Calculated properties

## monoclinic HfO2 [P21/c], In on Hf's site next to Lu on Hf's site, net spin 0 μB at charge 0 and 1 μB at charge -1
DFT-HSE06 results
remark: one charge is never the lowest (negative U)
mass-weighted lattice relaxation ΔQ between the 0 and -1 charge states: 6.33 amu^½ Å
largest single-atom relaxation between charge states 0 and -1: 0.98 angstrom

## zincblende GaP [#216], platinum at the gallium position, total spin moment of 0 μB in the -1 charge state and 1 μB in the -2 charge state
DD-r2SCAN results
remark: the spin is unsure
mass-weighted lattice relaxation ΔQ between the -1 and -2 charge states: 4.26 amu^½ Å
largest single-atom relaxation between charge states -1 and -2: 0.20 angstrom

## O vacancy near the amorphous Al2O3/β-Ga2O3(-201) interface, interface 1, depth 3.1 Å into a-Al2O3, 3 aluminum neighbors
DFT-HSE06 results
remark: one site in one model; one charge is only metastable; a lower structure may be missing; this method missed its lab check; includes rebonding
1D configuration coordinate offset ΔQ, charge states +2/0: 8.3 amu^½ Å

## near-interfacial V atom occupying one Si site in a stack of SiO2 on the polar planes of 4H-SiC, C-coordinated site (CN = 4) in 4H-SiC, d = 1.3 Å from interface 2, (000-1) C face in contact with SiO2
DFT-HSE06 results
remark: one site in one model; one charge is only metastable; includes a wider rearrangement of the stack; not converged with the cell's size; includes rebonding
1D configuration coordinate offset ΔQ, charge states -1/-3: 11.9 amu^½ Å

## rhombohedral LaAlO3, manganese at the aluminum position, total spin moment of 3 μB in the +1 charge state and 4 μB in the 0 charge state
DFT-HSE06 results
mass-weighted lattice relaxation ΔQ between the +1 and 0 charge states: 3.02 amu^½ Å
largest single-atom relaxation between charge states +1 and 0: 0.19 angstrom

## hexagonal La2O3 [#164], cobalt at the lanthanum position, total spin moment of 5 μB in the +1 charge state and 4 μB in the 0 charge state
HISS results
mass-weighted lattice relaxation ΔQ between the +1 and 0 charge states: 2.49 amu^½ Å
largest single-atom relaxation between charge states +1 and 0: 0.14 angstrom

## bixbyite In2O3, complex formed by magnesium at the indium position and an indium monovacancy, at In sites with 6 O neighbors (average 2.18 Å) and 6 O neighbors (average 2.19 Å), spin moment 4 μB in the +2 charge state and 3 μB in the +1 charge state
DFT-r2SCAN results
remark: the same atoms are lower as another defect; one charge would lose its carrier to a band
mass-weighted lattice relaxation ΔQ between the +2 and +1 charge states: 1.90 amu^½ Å
largest single-atom relaxation between charge states +2 and +1: 0.13 angstrom

## 4H-SiC [P63mc], P on C's site next to interstitial C, on the hexagonal site of C, net spin 1 μB at charge 0 and 0 μB at charge -1
DFT-HSE06 results
mass-weighted lattice relaxation ΔQ between the 0 and -1 charge states: 0.95 amu^½ Å
largest single-atom relaxation between charge states 0 and -1: 0.10 angstrom

## zincblende GaAs, complex formed by selenium at the arsenic position and a hydrogen interstitial defect, spin magnetic moments of 0 and 1 μB in charge states +2 and +1, respectively, metastable in charge state +1
DFT-r2SCAN results
remark: one charge is never the lowest (negative U); the pair isn't bound at some charges
mass-weighted lattice relaxation ΔQ between the +2 and +1 charge states: 2.94 amu^½ Å
largest single-atom relaxation between charge states +2 and +1: 0.21 angstrom

## alpha-Al2O3, platinum interstitial defect, total spin moment of 0 μB in the +2 charge state and 1 μB in the +1 charge state
HISS results
mass-weighted lattice relaxation ΔQ between the +2 and +1 charge states: 6.47 amu^½ Å
largest single-atom relaxation between charge states +2 and +1: 0.40 angstrom

## rutile GeO2 [P42/mnm], Tc on Ge's site, net spin 2 μB at charge +1 and 3 μB at charge 0
DFT-r2SCAN results
mass-weighted lattice relaxation ΔQ between the +1 and 0 charge states: 0.83 amu^½ Å
largest single-atom relaxation between charge states +1 and 0: 0.06 angstrom

## C [#227], complex formed by tin on a lattice site and a carbon vacancy, total spin moment of 1 μB in the -1 charge state and 0 μB in the -2 charge state
DFT-HSE06 results
mass-weighted lattice relaxation ΔQ between the -1 and -2 charge states: 0.18 amu^½ Å
largest single-atom relaxation between charge states -1 and -2: 0.01 angstrom

## wurtzite AlN [P63mc], Os on Al's site, net spin 2 μB at charge +3 and 1 μB at charge +2
DFT-r2SCAN results
mass-weighted lattice relaxation ΔQ between the +3 and +2 charge states: 1.77 amu^½ Å
largest single-atom relaxation between charge states +3 and +2: 0.11 angstrom

## h-BN [#194], boron monovacancy, total spin moment of 2 μB in the -1 charge state and 1 μB in the -2 charge state
DFT-r2SCAN results
mass-weighted lattice relaxation ΔQ between the -1 and -2 charge states: 5.54 amu^½ Å
largest single-atom relaxation between charge states -1 and -2: 1.01 angstrom

## MgO [Fm-3m], Hg on Mg's site, net spin 2 μB at charge +2 and 1 μB at charge +1
DD-r2SCAN results
mass-weighted lattice relaxation ΔQ between the +2 and +1 charge states: 1.30 amu^½ Å
largest single-atom relaxation between charge states +2 and +1: 0.16 angstrom

## InGaZnO4 [P2/m], N on O's site next to Zn on Ga's site, with its cations ordered, on the O site with 1 Ga + 3 In neighbours at a mean 2.15 Å, net spin 1 μB at charge +3 and 2 μB at charge +2, in a metastable form at charge +2
HISS results
remark: it has rearranged away from the named sites; an unsure charge correction
mass-weighted lattice relaxation ΔQ between the +3 and +2 charge states: 4.23 amu^½ Å
largest single-atom relaxation between charge states +3 and +2: 0.23 angstrom